Relaxed structures from a DFT study of Cr at the Σ5 (310)[001] symmetric tilt grain boundary in fcc Rh

They can include metastable forms and reference structures, such as a clean host or a free molecule. Learned potentials proposed many of the starting structures, and made any amorphous part.

A periodic cell (CrRh151, net moment 0.2 μB), relaxed in r2SCAN with the first 24 atoms held:
152
Lattice="7.6012 6.0093 0 -7.6012 6.0093 0 0 0 23.541" pbc="T T T"
Rh -1.9 2.79 0.584
Rh 1.9 2.79 0.584
Rh -1.9 8.799 0.584
Rh 1.9 8.799 0.584
Rh 0 0.885 0.99
Rh -3.801 6.894 0.99
Rh 0 6.894 0.99
Rh 3.801 6.894 0.99
Rh -5.701 5.105 1.767
Rh -1.9 5.105 1.767
Rh 1.9 5.105 1.767
Rh 5.701 5.105 1.767
Rh -1.9 2.1 21.774
Rh 1.9 2.1 21.774
Rh -1.9 8.109 21.774
Rh 1.9 8.109 21.774
Rh -3.8 3.89 22.551
Rh 0 3.889 22.551
Rh 3.8 3.89 22.551
Rh 0 9.899 22.551
Rh -5.701 5.795 22.957
Rh -1.9 5.795 22.957
Rh 1.9 5.794 22.957
Rh 5.701 5.795 22.957
Rh -3.801 3.298 2.267
Rh 0.001 3.301 2.265
Rh 3.801 3.298 2.269
Rh -0.001 9.31 2.265
Rh -1.895 1.504 2.856
Rh 1.901 1.503 2.856
Rh -1.898 7.512 2.856
Rh 1.897 7.513 2.856
Rh -3.801 5.696 3.485
Rh 0.001 5.694 3.486
Rh 3.8 5.704 3.473
Rh -0.002 11.703 3.486
Rh -1.9 3.893 4.111
Rh 1.902 3.891 4.115
Rh -1.903 9.901 4.115
Rh 1.899 9.902 4.111
Rh -0.004 2.094 4.68
Rh -3.8 8.105 4.692
Rh 0.005 8.104 4.68
Rh 3.801 8.102 4.688
Rh -5.7 6.316 5.267
Rh -1.903 6.316 5.267
Rh 1.901 6.31 5.266
Rh 5.699 6.31 5.266
Rh -3.802 4.494 5.883
Rh 0.001 4.506 5.889
Rh 3.799 4.489 5.903
Rh -0.004 10.515 5.889
Rh -1.899 2.691 6.508
Rh 1.913 2.699 6.52
Rh -1.916 8.709 6.521
Rh 1.894 8.701 6.508
Rh 0.007 0.909 7.084
Rh -3.805 6.93 7.096
Rh -0.014 6.918 7.084
Rh 3.797 6.906 7.085
Rh -5.705 5.118 7.659
Rh -1.902 5.119 7.66
Rh 1.914 5.104 7.661
Rh 5.682 5.103 7.661
Rh -3.803 3.311 8.289
Rh 0.004 3.311 8.288
Cr 3.798 3.308 8.328
Rh -0.008 9.321 8.287
Rh 1.91 1.509 8.913
Rh -1.918 7.518 8.912
Rh 1.898 7.503 8.918
Rh 5.697 7.503 8.918
Rh -3.803 5.714 9.502
Rh 0.009 5.707 9.505
Rh 3.798 5.695 9.487
Rh -0.015 11.716 9.506
Rh -1.899 3.905 9.998
Rh 1.907 3.899 9.99
Rh -1.913 9.908 9.99
Rh 1.894 9.914 9.998
Rh -0.004 2.109 10.781
Rh -3.802 8.13 10.756
Rh 0 8.118 10.779
Rh 3.799 8.146 10.8
Rh -5.707 6.219 11.183
Rh -1.9 6.219 11.183
Rh 1.907 6.22 11.184
Rh 5.688 6.219 11.184
Rh -1.901 3.222 12.354
Rh 1.901 3.215 12.35
Rh -1.908 9.224 12.351
Rh 1.894 9.231 12.353
Rh -3.807 5.121 12.754
Rh -0.001 5.119 12.754
Rh 3.794 5.12 12.762
Rh -0.011 11.128 12.754
Rh -5.705 6.911 13.534
Rh -1.906 6.91 13.534
Rh 1.898 6.913 13.535
Rh 5.694 6.913 13.534
Rh -0.003 2.708 14.034
Rh -3.805 8.717 14.039
Rh -0.005 8.717 14.034
Rh 3.797 8.719 14.035
Rh -1.903 4.505 14.622
Rh 1.896 4.504 14.62
Rh 5.696 4.504 14.62
Rh 1.894 10.514 14.621
Rh -0.004 0.31 15.249
Rh -3.804 6.318 15.25
Rh -0.002 6.319 15.249
Rh 3.798 6.319 15.251
Rh -1.901 2.115 15.879
Rh 1.899 2.114 15.879
Rh -1.901 8.124 15.879
Rh 1.899 8.125 15.879
Rh -3.803 3.91 16.454
Rh -0.002 3.91 16.455
Rh 3.798 3.91 16.455
Rh -0.002 9.919 16.455
Rh -5.705 5.701 17.031
Rh -1.903 5.701 17.031
Rh 1.897 5.701 17.032
Rh 5.698 5.701 17.032
Rh -0.002 1.501 17.654
Rh -3.803 7.51 17.654
Rh -0.002 7.51 17.654
Rh 3.798 7.511 17.654
Rh -1.902 3.311 18.277
Rh 1.899 3.311 18.277
Rh -1.901 9.32 18.277
Rh 1.899 9.32 18.277
Rh -3.803 5.102 18.854
Rh -0.003 5.102 18.854
Rh 3.798 5.102 18.854
Rh -0.003 11.111 18.854
Rh -5.705 6.897 19.429
Rh -1.904 6.897 19.429
Rh 1.897 6.897 19.429
Rh 5.697 6.897 19.429
Rh -0.002 2.693 20.058
Rh -3.803 8.702 20.058
Rh -0.002 8.702 20.058
Rh 3.799 8.702 20.058
Rh -5.701 4.508 20.687
Rh -1.901 4.508 20.687
Rh 1.9 4.508 20.687
Rh 5.701 4.508 20.687
Rh -0.001 0.294 21.273
Rh -3.801 6.304 21.273
Rh 0 6.303 21.273
Rh 3.8 6.303 21.273

A periodic cell (CrRh151, net moment 0.1 μB), relaxed in r2SCAN with the first 24 atoms held:
152
Lattice="7.6012 6.0093 0 -7.6012 6.0093 0 0 0 23.541" pbc="T T T"
Rh -1.9 2.79 0.584
Rh 1.9 2.79 0.584
Rh -1.9 8.799 0.584
Rh 1.9 8.799 0.584
Rh 0 0.885 0.99
Rh -3.801 6.894 0.99
Rh 0 6.894 0.99
Rh 3.801 6.894 0.99
Rh -5.701 5.105 1.767
Rh -1.9 5.105 1.767
Rh 1.9 5.105 1.767
Rh 5.701 5.105 1.767
Rh -1.9 2.1 21.774
Rh 1.9 2.1 21.774
Rh -1.9 8.109 21.774
Rh 1.9 8.109 21.774
Rh -3.8 3.89 22.551
Rh 0 3.889 22.551
Rh 3.8 3.89 22.551
Rh 0 9.899 22.551
Rh -5.701 5.795 22.957
Rh -1.9 5.795 22.957
Rh 1.9 5.794 22.957
Rh 5.701 5.795 22.957
Rh -3.8 3.296 2.268
Rh 0 3.296 2.268
Rh 3.801 3.297 2.268
Rh 0 9.306 2.268
Rh -1.899 1.501 2.861
Rh -5.699 7.51 2.854
Rh -1.899 7.51 2.855
Rh 1.902 7.509 2.854
Rh -3.802 5.693 3.484
Rh 0 5.693 3.484
Rh 3.801 5.693 3.485
Rh -0.002 11.702 3.485
Rh -1.901 3.89 4.113
Rh 1.901 3.889 4.11
Rh -1.901 9.897 4.114
Rh 1.899 9.898 4.11
Rh 0.002 2.091 4.692
Rh -3.801 8.101 4.69
Rh 0.001 8.101 4.691
Rh 3.799 8.1 4.691
Rh -5.704 6.305 5.267
Rh -1.901 6.312 5.267
Rh 1.901 6.305 5.267
Rh 5.7 6.312 5.263
Rh -3.803 4.5 5.887
Rh -0.001 4.5 5.887
Rh 3.8 4.496 5.894
Rh -0.003 10.505 5.894
Rh -1.903 2.687 6.513
Rh 1.888 2.685 6.497
Rh -1.903 8.699 6.515
Rh 1.909 8.694 6.497
Rh -0.004 0.891 7.093
Rh -3.804 6.909 7.088
Rh -0.004 6.909 7.088
Rh 3.798 6.901 7.094
Rh -5.705 5.109 7.665
Rh -1.903 5.103 7.658
Rh 1.899 5.109 7.665
Rh 5.698 5.093 7.682
Rh -3.806 3.301 8.292
Rh 0 3.301 8.291
Rh 3.812 3.305 8.313
Rh -0.017 9.315 8.314
Rh -5.693 7.508 8.918
Rh -1.904 7.518 8.928
Rh 1.884 7.508 8.918
Rh 5.697 7.487 8.927
Rh -3.806 5.707 9.502
Rh -0.002 5.706 9.504
Rh 3.81 5.687 9.51
Rh -0.016 11.697 9.51
Rh -1.903 3.893 9.997
Rh 1.9 3.897 10.005
Cr -1.902 9.903 9.995
Rh 1.894 9.906 10.005
Rh -0.006 2.096 10.789
Rh -3.781 8.131 10.787
Rh -0.024 8.13 10.787
Rh 3.804 8.106 10.79
Rh -5.708 6.218 11.185
Rh -1.904 6.213 11.179
Rh 1.901 6.217 11.185
Rh 5.697 6.164 11.181
Rh -1.905 9.286 12.307
Rh -1.904 3.23 12.353
Rh 1.892 3.224 12.354
Rh 1.901 9.233 12.354
Rh -3.808 5.13 12.754
Rh -0.006 5.131 12.754
Rh 3.778 5.134 12.764
Rh 0.008 11.143 12.763
Rh -5.703 6.921 13.535
Rh -1.905 6.936 13.517
Rh 1.892 6.921 13.535
Rh 5.696 6.919 13.53
Rh -0.006 2.718 14.035
Rh -3.798 8.731 14.019
Rh -0.011 8.732 14.02
Rh 3.799 8.727 14.035
Rh -5.704 4.513 14.621
Rh -1.905 4.518 14.62
Rh 1.893 4.513 14.622
Rh 5.697 4.518 14.617
Rh -0.002 0.318 15.248
Rh -3.799 6.332 15.244
Rh -0.008 6.332 15.244
Rh 3.797 6.327 15.248
Rh -1.902 2.125 15.876
Rh 1.902 2.124 15.876
Rh -1.902 8.134 15.872
Rh 1.896 8.133 15.876
Rh -3.802 3.918 16.453
Rh -0.003 3.918 16.454
Rh 3.799 3.918 16.451
Rh -0.003 9.927 16.45
Rh -5.702 5.708 17.029
Rh -1.904 5.709 17.029
Rh 1.895 5.708 17.029
Rh 5.697 5.71 17.03
Rh -0.001 1.508 17.651
Rh -3.802 7.517 17.651
Rh -0.004 7.518 17.651
Rh 3.796 7.517 17.651
Rh -1.902 3.316 18.276
Rh 1.899 3.316 18.276
Rh -1.902 9.326 18.274
Rh 1.898 9.326 18.276
Rh -3.803 5.106 18.853
Rh -0.003 5.106 18.853
Rh 3.797 5.107 18.852
Rh -0.002 11.116 18.852
Rh -5.704 6.902 19.427
Rh -1.904 6.902 19.428
Rh 1.895 6.901 19.427
Rh 5.697 6.901 19.426
Rh -0.002 2.696 20.058
Rh -3.802 8.705 20.057
Rh -0.002 8.705 20.057
Rh 3.799 8.705 20.058
Rh -5.701 4.51 20.686
Rh -1.9 4.51 20.686
Rh 1.9 4.51 20.686
Rh 5.7 4.51 20.686
Rh -0.001 0.295 21.271
Rh -3.801 6.305 21.272
Rh -0.001 6.305 21.272
Rh 3.8 6.305 21.271

A periodic cell (CrRh151, net moment 0.1 μB), relaxed in r2SCAN with the first 24 atoms held:
152
Lattice="7.6012 6.0093 0 -7.6012 6.0093 0 0 0 23.541" pbc="T T T"
Rh -1.9 2.79 0.584
Rh 1.9 2.79 0.584
Rh -1.9 8.799 0.584
Rh 1.9 8.799 0.584
Rh 0 0.885 0.99
Rh -3.801 6.894 0.99
Rh 0 6.894 0.99
Rh 3.801 6.894 0.99
Rh -5.701 5.105 1.767
Rh -1.9 5.105 1.767
Rh 1.9 5.105 1.767
Rh 5.701 5.105 1.767
Rh -1.9 2.1 21.774
Rh 1.9 2.1 21.774
Rh -1.9 8.109 21.774
Rh 1.9 8.109 21.774
Rh -3.8 3.89 22.551
Rh 0 3.889 22.551
Rh 3.8 3.89 22.551
Rh 0 9.899 22.551
Rh -5.701 5.795 22.957
Rh -1.9 5.795 22.957
Rh 1.9 5.794 22.957
Rh 5.701 5.795 22.957
Rh -3.801 3.299 2.272
Rh 0 3.299 2.268
Rh 3.801 3.299 2.268
Rh 0 9.308 2.268
Rh -1.899 1.505 2.854
Rh 1.901 1.504 2.854
Rh -1.899 7.514 2.854
Rh 1.901 7.514 2.854
Rh -3.802 5.699 3.482
Rh 0.001 5.7 3.481
Rh 3.8 5.698 3.486
Rh -0.003 11.709 3.482
Rh -1.897 3.897 4.113
Rh 1.9 3.894 4.114
Rh -1.901 9.904 4.114
Rh 1.896 9.906 4.114
Rh -0.002 2.097 4.691
Rh -3.8 8.107 4.688
Rh 0.002 8.107 4.691
Rh 3.801 8.115 4.677
Rh -5.704 6.318 5.263
Rh -1.9 6.317 5.263
Rh 1.902 6.318 5.269
Rh 5.697 6.318 5.269
Rh -3.802 4.508 5.889
Rh -0.004 4.508 5.883
Rh 3.799 4.508 5.891
Rh 0.001 10.517 5.883
Rh -1.904 2.696 6.51
Rh 1.9 2.7 6.509
Rh -1.906 8.709 6.51
Rh 1.898 8.706 6.51
Rh -0.006 0.909 7.09
Rh -3.804 6.908 7.081
Rh -0.002 6.919 7.09
Rh 3.797 6.909 7.101
Rh -5.709 5.117 7.661
Rh -1.899 5.117 7.661
Rh 1.912 5.125 7.671
Rh 5.683 5.125 7.672
Rh -3.804 3.312 8.291
Rh 0.008 3.323 8.289
Rh 3.797 3.332 8.301
Rh -0.014 9.332 8.289
Rh 1.896 1.506 8.917
Rh -1.906 7.515 8.918
Rh 1.916 7.495 8.921
Rh 5.676 7.495 8.921
Rh -3.804 5.716 9.501
Rh 0.003 5.715 9.508
Cr 3.797 5.737 9.548
Rh -0.01 11.725 9.508
Rh -1.899 3.907 10.004
Rh 1.907 3.923 10.005
Rh -1.915 9.933 10.005
Rh 1.893 9.916 10.004
Rh -0.015 2.109 10.78
Rh -3.803 8.139 10.773
Rh 0.01 8.118 10.779
Rh 3.797 8.114 10.775
Rh -5.704 6.226 11.185
Rh -1.904 6.226 11.185
Rh 1.901 6.227 11.18
Rh 5.692 6.227 11.18
Rh -1.903 3.208 12.353
Rh 1.895 3.211 12.355
Rh -1.901 9.22 12.355
Rh 1.896 9.217 12.354
Rh 3.794 5.111 12.744
Rh -3.807 5.114 12.752
Rh -0.007 5.108 12.754
Rh -0.005 11.116 12.753
Rh -5.706 6.905 13.537
Rh -1.905 6.904 13.538
Rh 1.901 6.902 13.54
Rh 5.691 6.902 13.539
Rh -0.004 2.7 14.037
Rh -3.804 8.711 14.036
Rh -0.004 8.708 14.037
Rh 3.797 8.71 14.035
Rh -1.905 4.497 14.621
Rh 1.895 4.497 14.622
Rh -1.904 10.506 14.622
Rh 1.896 10.507 14.621
Rh -0.004 0.303 15.25
Rh -3.804 6.313 15.251
Rh -0.002 6.312 15.25
Rh 3.797 6.311 15.253
Rh -1.901 2.109 15.88
Rh 1.899 2.109 15.88
Rh -1.901 8.118 15.88
Rh 1.899 8.119 15.881
Rh -3.803 3.905 16.454
Rh -0.003 3.905 16.455
Rh 3.799 3.905 16.455
Rh -0.001 9.914 16.455
Rh -5.704 5.696 17.032
Rh -1.903 5.696 17.032
Rh 1.897 5.696 17.032
Rh 5.698 5.696 17.032
Rh -0.002 1.497 17.655
Rh -3.803 7.506 17.654
Rh -0.002 7.506 17.655
Rh 3.798 7.506 17.655
Rh -1.902 3.307 18.277
Rh 1.899 3.307 18.277
Rh -1.901 9.316 18.277
Rh 1.899 9.316 18.277
Rh -3.803 5.098 18.854
Rh -0.003 5.098 18.855
Rh 3.798 5.098 18.854
Rh -0.002 11.108 18.855
Rh -5.704 6.894 19.43
Rh -1.904 6.894 19.43
Rh 1.897 6.894 19.43
Rh 5.697 6.894 19.43
Rh -0.002 2.69 20.058
Rh -3.802 8.7 20.059
Rh -0.002 8.7 20.059
Rh 3.799 8.699 20.058
Rh -5.701 4.506 20.688
Rh -1.901 4.506 20.687
Rh 1.9 4.506 20.687
Rh 5.701 4.506 20.688
Rh 0 0.292 21.273
Rh -3.801 6.302 21.273
Rh -0.001 6.302 21.273
Rh 3.8 6.302 21.273

A periodic cell (CrRh151, net moment 0.3 μB), relaxed in r2SCAN with the first 24 atoms held:
152
Lattice="7.6012 6.0093 0 -7.6012 6.0093 0 0 0 23.541" pbc="T T T"
Rh -1.9 2.79 0.584
Rh 1.9 2.79 0.584
Rh -1.9 8.799 0.584
Rh 1.9 8.799 0.584
Rh 0 0.885 0.99
Rh -3.801 6.894 0.99
Rh 0 6.894 0.99
Rh 3.801 6.894 0.99
Rh -5.701 5.105 1.767
Rh -1.9 5.105 1.767
Rh 1.9 5.105 1.767
Rh 5.701 5.105 1.767
Rh -1.9 2.1 21.774
Rh 1.9 2.1 21.774
Rh -1.9 8.109 21.774
Rh 1.9 8.109 21.774
Rh -3.8 3.89 22.551
Rh 0 3.889 22.551
Rh 3.8 3.89 22.551
Rh 0 9.899 22.551
Rh -5.701 5.795 22.957
Rh -1.9 5.795 22.957
Rh 1.9 5.794 22.957
Rh 5.701 5.795 22.957
Rh -3.801 3.298 2.268
Rh 0 3.298 2.268
Rh 3.801 3.299 2.267
Rh 0 9.308 2.267
Rh -1.899 1.503 2.854
Rh 1.903 1.503 2.852
Rh -1.899 7.512 2.855
Rh 1.9 7.512 2.853
Rh -3.802 5.696 3.485
Rh 0 5.697 3.485
Rh 3.799 5.696 3.483
Rh 0.001 11.706 3.483
Rh -1.901 3.893 4.114
Rh 1.902 3.889 4.113
Rh -1.901 9.907 4.106
Rh 1.898 9.898 4.113
Rh 0 2.096 4.687
Rh -3.8 8.104 4.69
Rh -0.001 8.104 4.69
Rh 3.801 8.105 4.687
Rh -5.709 6.311 5.255
Rh -1.901 6.315 5.266
Rh 1.908 6.312 5.256
Rh 5.7 6.312 5.266
Rh -3.801 4.505 5.888
Rh -0.004 4.506 5.888
Rh 3.799 4.5 5.891
Rh -0.002 10.509 5.89
Rh -1.903 2.686 6.506
Rh 1.899 2.697 6.51
Rh -1.902 8.692 6.516
Rh 1.897 8.706 6.51
Rh 0 0.901 7.087
Rh -3.793 6.916 7.097
Rh -0.014 6.916 7.098
Rh 3.794 6.91 7.087
Rh -5.695 5.123 7.658
Rh -1.904 5.134 7.669
Rh 1.889 5.123 7.658
Rh 5.698 5.11 7.663
Rh -3.805 3.317 8.29
Rh -0.002 3.317 8.29
Rh 3.814 3.295 8.295
Rh -0.018 9.305 8.295
Rh -5.704 7.507 8.917
Cr -1.905 7.504 8.906
Rh 1.895 7.506 8.917
Rh 5.697 7.509 8.919
Rh -3.788 5.733 9.498
Rh -0.019 5.733 9.498
Rh 3.799 5.707 9.503
Rh -0.004 11.717 9.503
Rh -1.903 3.914 10.002
Rh 1.91 3.902 10.004
Rh -1.903 9.9 9.992
Rh 1.886 9.911 10.005
Rh -0.002 2.118 10.78
Rh -3.791 8.117 10.758
Rh -0.014 8.117 10.759
Rh 3.798 8.127 10.78
Rh -5.705 6.221 11.184
Rh -1.904 6.236 11.173
Rh 1.898 6.221 11.183
Rh 5.697 6.223 11.188
Rh -1.904 9.224 12.35
Rh -1.904 3.216 12.353
Rh 1.894 3.22 12.355
Rh 1.9 9.228 12.355
Rh -3.807 5.122 12.752
Rh -0.007 5.122 12.752
Rh 3.794 5.119 12.757
Rh -0.007 11.128 12.757
Rh -5.706 6.911 13.536
Rh -1.905 6.91 13.535
Rh 1.896 6.911 13.536
Rh 5.696 6.913 13.538
Rh -0.005 2.709 14.038
Rh -3.805 8.717 14.036
Rh -0.003 8.718 14.036
Rh 3.799 8.718 14.038
Rh -1.905 4.504 14.62
Rh 1.895 4.505 14.623
Rh 5.697 4.503 14.62
Rh 1.895 10.514 14.623
Rh -3.803 6.318 15.249
Rh -0.004 6.318 15.249
Rh -0.003 0.31 15.251
Rh 3.798 6.319 15.251
Rh -1.901 2.116 15.882
Rh 1.899 2.114 15.88
Rh -1.901 8.124 15.88
Rh 1.899 8.124 15.88
Rh -3.803 3.91 16.456
Rh -0.002 3.91 16.456
Rh 3.798 3.91 16.454
Rh -0.002 9.919 16.454
Rh -5.704 5.701 17.032
Rh -1.904 5.701 17.032
Rh 1.897 5.701 17.032
Rh 5.697 5.701 17.032
Rh -0.002 1.501 17.655
Rh -3.803 7.511 17.654
Rh -0.002 7.511 17.654
Rh 3.798 7.51 17.655
Rh -1.902 3.311 18.279
Rh 1.899 3.311 18.277
Rh -1.902 9.319 18.276
Rh 1.899 9.32 18.277
Rh -3.804 5.102 18.855
Rh -0.003 5.102 18.854
Rh 3.798 5.101 18.854
Rh -0.003 11.111 18.854
Rh -5.705 6.897 19.43
Rh -1.904 6.897 19.43
Rh 1.897 6.897 19.43
Rh 5.697 6.897 19.43
Rh -0.002 2.693 20.059
Rh -3.803 8.702 20.058
Rh -0.002 8.702 20.058
Rh 3.799 8.702 20.059
Rh -5.701 4.508 20.688
Rh -1.901 4.508 20.688
Rh 1.9 4.508 20.687
Rh 5.701 4.507 20.687
Rh -0.001 0.294 21.273
Rh -3.801 6.303 21.273
Rh -0.001 6.303 21.273
Rh 3.8 6.304 21.273

A periodic cell (CrRh151, net moment 0.1 μB), relaxed in r2SCAN with the first 24 atoms held:
152
Lattice="7.6012 6.0093 0 -7.6012 6.0093 0 0 0 23.541" pbc="T T T"
Rh -1.9 2.79 0.584
Rh 1.9 2.79 0.584
Rh -1.9 8.799 0.584
Rh 1.9 8.799 0.584
Rh 0 0.885 0.99
Rh -3.801 6.894 0.99
Rh 0 6.894 0.99
Rh 3.801 6.894 0.99
Rh -5.701 5.105 1.767
Rh -1.9 5.105 1.767
Rh 1.9 5.105 1.767
Rh 5.701 5.105 1.767
Rh -1.9 2.1 21.774
Rh 1.9 2.1 21.774
Rh -1.9 8.109 21.774
Rh 1.9 8.109 21.774
Rh -3.8 3.89 22.551
Rh 0 3.889 22.551
Rh 3.8 3.89 22.551
Rh 0 9.899 22.551
Rh -5.701 5.795 22.957
Rh -1.9 5.795 22.957
Rh 1.9 5.794 22.957
Rh 5.701 5.795 22.957
Rh -3.801 3.3 2.268
Rh 0 3.3 2.269
Rh 3.8 3.298 2.271
Rh 0.001 9.307 2.271
Rh -1.899 1.505 2.855
Rh 1.902 1.505 2.855
Rh -1.899 7.515 2.857
Rh 1.901 7.514 2.855
Rh -3.8 5.699 3.485
Rh -0.002 5.699 3.486
Rh 3.799 5.699 3.485
Rh 0 11.709 3.485
Rh -1.901 3.895 4.115
Rh 1.898 3.895 4.115
Rh -1.901 9.907 4.12
Rh 1.902 9.904 4.115
Rh 0.001 2.1 4.69
Rh -3.8 8.108 4.692
Rh 0 8.108 4.692
Rh 3.8 8.109 4.689
Rh -5.699 6.32 5.266
Rh -1.901 6.318 5.272
Rh 1.896 6.32 5.266
Rh 5.7 6.321 5.266
Rh -3.801 4.511 5.895
Rh -0.002 4.511 5.895
Rh 3.795 4.509 5.892
Rh 0.002 10.519 5.891
Rh -1.903 2.704 6.513
Rh 1.899 2.696 6.517
Rh -1.903 8.714 6.506
Rh 1.896 8.706 6.517
Rh -0.001 0.911 7.087
Rh -3.801 6.917 7.103
Rh -0.007 6.917 7.103
Rh 3.795 6.921 7.087
Rh -5.706 5.122 7.658
Rh -1.903 5.126 7.679
Rh 1.9 5.122 7.659
Rh 5.697 5.12 7.664
Rh -3.799 3.323 8.299
Rh -0.007 3.324 8.3
Rh 3.797 3.313 8.301
Rh -0.002 9.322 8.3
Rh 1.902 1.507 8.927
Rh 1.89 7.516 8.927
Rh 5.696 7.502 8.911
Rh -1.905 7.502 8.952
Rh 3.798 5.717 9.5
Rh -0.004 11.727 9.5
Rh -3.782 5.715 9.568
Rh -0.027 5.715 9.568
Rh -1.904 3.927 10.016
Rh 1.889 3.92 10.007
Rh -1.904 9.918 10.009
Rh 1.905 9.929 10.007
Rh -0.005 2.121 10.78
Rh -3.787 8.106 10.819
Rh -0.018 8.107 10.818
Rh 3.801 8.13 10.78
Rh -5.725 6.235 11.188
Rh 1.917 6.236 11.188
Rh 5.698 6.227 11.187
Cr -1.903 6.253 11.187
Rh -1.904 3.205 12.355
Rh 1.897 3.213 12.352
Rh -1.903 9.237 12.357
Rh 1.897 9.223 12.352
Rh -3.79 5.12 12.677
Rh -0.022 5.119 12.676
Rh 3.792 5.114 12.758
Rh -0.005 11.124 12.758
Rh -5.705 6.907 13.538
Rh -1.906 6.884 13.472
Rh 1.895 6.907 13.538
Rh 5.696 6.902 13.54
Rh -0.003 2.701 14.033
Rh -3.802 8.71 14.029
Rh -0.006 8.71 14.029
Rh 3.795 8.71 14.033
Rh -1.905 4.501 14.602
Rh 1.893 4.498 14.62
Rh -1.905 10.507 14.627
Rh 1.899 10.507 14.619
Rh -3.798 6.312 15.231
Rh -0.009 6.312 15.23
Rh -0.001 0.305 15.251
Rh 3.796 6.315 15.251
Rh -1.901 2.112 15.877
Rh 1.902 2.109 15.876
Rh -1.901 8.121 15.876
Rh 1.896 8.118 15.875
Rh -3.801 3.907 16.448
Rh -0.003 3.908 16.448
Rh 3.795 3.907 16.448
Rh 0.002 9.916 16.449
Rh -5.7 5.698 17.029
Rh -1.904 5.698 17.02
Rh 1.894 5.697 17.029
Rh 5.698 5.699 17.032
Rh -3.802 7.505 17.648
Rh -0.003 7.505 17.648
Rh -0.001 1.499 17.652
Rh 3.797 7.508 17.652
Rh -1.902 3.309 18.274
Rh 1.898 3.307 18.274
Rh -1.902 9.317 18.266
Rh 1.901 9.317 18.274
Rh -3.802 5.099 18.851
Rh -0.004 5.099 18.85
Rh 3.796 5.1 18.851
Rh 0 11.109 18.851
Rh -5.704 6.896 19.428
Rh -1.904 6.895 19.425
Rh 1.896 6.895 19.428
Rh 5.697 6.896 19.428
Rh -0.002 2.691 20.057
Rh -3.803 8.699 20.055
Rh -0.001 8.699 20.055
Rh 3.799 8.7 20.058
Rh -5.701 4.507 20.686
Rh -1.901 4.507 20.686
Rh 1.899 4.507 20.686
Rh -1.901 10.514 20.678
Rh -0.001 0.292 21.271
Rh -3.801 6.303 21.272
Rh -0.001 6.302 21.271
Rh 3.801 6.301 21.272
